Simulation summary

gaseous HfCp(OH)2, name: (cyclopentadienyl)dihydroxohafnium / ωB97M-V//ωB97X-D3(BJ) / Hf 5d AO contribution to the ionized MO (vertical ionization): 62 % / Hf 6s AO contribution to the ionized MO (vertical ionization): 28 % / C 2p AO contribution to the ionized MO (vertical ionization): 5 % / ionized-orbital character not attributable to occupied free-atom shells (vertical ionization): 5 % / hole-orbital RMS radius (vertical ionisation): 1.7 angstrom
gaseous RuO2F⁺, cation of: fluorodioxoruthenium / ωB97M-V//ωB97X-D3(BJ) (remark: a ground state's spin is unsure) / spin multiplicity of the ground state: 3
CpH adsorbed on Si-terminated NiSi2(111) / detailed balance with unit sticking on r2SCAN+rVV10//rev-vdW-DF2 (remark: the same calculation in rev-vdW-DF2 missed its lab check on binding energies) / log10 of the rate constant for desorption in s⁻¹ at 200 °C: 1.5 / log10 of the rate constant for desorption in s⁻¹ at 300 °C: 4.4 / log10 of the rate constant for desorption in s⁻¹ at 400 °C: 6.4
the gas-phase dissociation SiCl3(NHtBu) → SiCl2(NHtBu) + Cl / ωB97M-V//ωB97X-D3(BJ) (remark: not checked against measurements) / BDE at 0 K: 4.85 eV